DFT results

[r²SCAN+U] W3Bi17O34 (P1): volume per atom = 16.2 Å³/atom
[optB86b-vdW] Ta2MoS6 (Cm): volume per atom = 18.7 Å³/atom